- H-transfer step from adsorbed CHCHCHC to the Ir(100) surface, CHCHCHC* → CCHCHC* + H*: RPBE//rev-vdW-DF2 (remark: not checked against measurements) energy of reaction with all species adsorbed separately -0.16 eV
- Rh(100): cyclo[C(CHCHO)CHCHCHCH]* → cyclo[C(CHCO)CHCHCHCH]* + H*: rev-vdW-DF2 (remark: not checked against measurements) energy of reaction with all species adsorbed separately -0.03 eV